Zn4Se3Te [Pmm2], Bi substituting for Te, 1 in 4
functional: r²SCAN+D3(BJ)
remark: doubtful: the moment doesn't fit the electron count, so bands are partly filled on this k-mesh
total spin magnetic moment of the cell: 0.778 μ_B
maximum spin magnetic moment on a single atom: 0.177 μ_B

SrRh2P2 [I4/mmm], neutral P interstitial, 25-atom cell, from the pure elements
functional: r²SCAN-L
remark: doubtful: it includes the strain energy of another functional's geometry
formation enthalpy: 1.20 eV

monoclinic Mg5HgO6 [C2/m]
functional: rev-vdW-DF2
E_f: -2.44 eV atom⁻¹

Ba5Nb4O15 [P-3m1], Ga substituting for Nb (3-fold site), 1 in 4
functional: HSE
calculated electronic gap between occupied and empty levels: 1.429 eV
total spin magnetic moment of the cell: 2 μ_B
maximum spin magnetic moment on a single atom: 0.624 μ_B

tetragonal RbKN6 [I422]
functional: HSE
G_VRH: 10.54 GPa
VRH Young's modulus: 26.73 GPa
ΔE_mix vs. I4/mcm KN3 and I4/mcm RbN3: 4.012 meV/atom
Voigt-Reuss-Hill Poisson ratio ν_VRH: 0.268
aggregate compressional wave velocity VP: 3.743 km/s
speed of sound (shear waves, polycrystal): 2.106 km/s

orthorhombic SrSnO3 [C222_1]
functional: r²SCAN
length of lattice vector a: 5.771 Å
b-axis length: 10.02 Å
unit-cell edge length c: 9.787 Å

PtCu3 [Pm-3m], Mg substituting for Pt, 1 in 8
functional: r²SCAN+SOC
mean density of states in a window of roughly ±0.4 eV centred on EF: 0.342 states/eV per atom

zeta′-Au5Sn, Rh-for-Sn substitution, 1 in 4
functional: r²SCAN
length of lattice vector a: 5.075 Å
unit-cell edge length c: 14.52 Å
average bond length at the dopant site (12 nearest neighbors): 2.885 Å
volume change per atom: -2.124 %

rhombohedral NiCu2Sn4 [R-3m]
functional: PET-OMat-S (machine-learned potential)
c44: 30.91 GPa
Voigt-Reuss-Hill Poisson ratio ν_VRH: 0.348
aggregate compressional wave velocity VP: 3.811 km/s
speed of sound (shear waves, polycrystal): 1.840 km/s
Debye characteristic temperature from elastic data: 227.1 K

orthorhombic PdNi3B2 [Fmm2], (110) surface plane, 5.6 Å film
functional: PET-OMat-S (machine-learned potential)
remark: doubtful: the cells may differ in a second way, such as a distortion that only some of them made, so their differences needn't come from the stated change
surface energy: 1.89 J/m²

tetragonal Cd2SeTe [P4/nmm]
functional: DFT-LDA
remark: doubtful: it includes the strain energy of another functional's geometry
E_f: -0.30 eV atom⁻¹

tetragonal Pt9Pd2Sb [P4/mmm]
functional: HSE
mean density of states in a window of roughly ±0.4 eV centred on EF: 0.871 states/eV per atom